First-principles data

## TiCo2PdSi5 (P3m1)
DFT-PBEsol results
electronic density of states near the Fermi level (within about 0.2 eV): 0.448 states/eV per atom

## TaVCo3Cu (R3m)
WC results
calculated Eg: 0.00 eV